DFT results

Crystal & Symmetry & Case & lab value & Functional & Remark & Result \\
\hline
rhombohedral CaScS$_{2}$ & R-3m & - & - & r2SCAN meta-GGA & - & theoretical density 3.103 g/cm^3; average nearest-neighbor distance 2.679 angstrom; unit cell dimension a 3.808 angstrom; c-axis lattice parameter 19.07 angstrom; avg. NN distance at the Sc site (6 neighbors) 2.644 angstrom \\
orthorhombic CoMn$_{3}$B$_{2}$ & Fmm2 & - & - & MACE-MPA-0 (machine-learned potential) & - & ΔE$_{f}$ -0.40 eV per atom \\
orthorhombic ordered Si$_{0.5}$Ge$_{0.5}$ & Imm2 & (001) biaxial strain, ε = -0.8% & - & r2SCAN meta-GGA & - & mean atomic volume 22.3 Å³/atom \\
monoclinic ordered Ge$_{0.25}$Sn$_{0.125}$Si$_{0.625}$ & Cm & - & - & r2SCAN meta-GGA & - & highest zone-center phonon frequency of the computed cell 495.0 cm^-1; ΔE$_{mix}$ vs. Cmme GeSi$_{3}$ and Cmme GeSn$_{3}$ 53.78 meV atom⁻¹ \\
Y6NbO12 & R-3 & - & - & MACE-MPA-0 (machine-learned potential) & without LO-TO splitting & maximum zone-center phonon frequency (no LO-TO splitting) 707 cm^-1 \\
tetragonal V$_{2}$SiO$_{5}$ & I4$_{1}$/amd & - & - & r2SCAN meta-GGA & - & ΔE$_{f}$ -2.77 eV per atom \\
tetragonal ordered HgSn$_{0.5}$Si$_{0.5}$Bi$_{2}$ & I-4 & - & - & HSE06 hybrid DFT & - & N(E) within ~0.2 eV of E$_{F}$ 0.072 states/eV per atom \\
tetragonal CaAgGa$_{3}$ & I-4m2 & - & - & HSE06 hybrid DFT & doubtful: it includes the strain energy of another functional's geometry & ΔE$_{f}$ -0.36 eV per atom \\
Ga2AsSb & P3m1 & at 6 GPa & GaAs0.5Sb0.5 (alloy, F-43m) at ambient pressure: band gap = 0.81 eV & r2SCAN0 & - & calculated minimum direct band gap 1.148 eV \\
Mg2CdZnO4 & P-4m2 & - & - & SevenNet-0 (machine-learned potential) & - & bulk modulus B$_{0}$ 112 GPa \\
Mg4PdAg & P4/mmm & - & - & AM05 & - & mean atomic volume 18.5 Å³/atom \\
cubic SrPd$_{7}$ & Fm-3m & - & - & r2SCAN meta-GGA & - & N(E) within ~0.2 eV of E$_{F}$ 1.320 states/eV per atom \\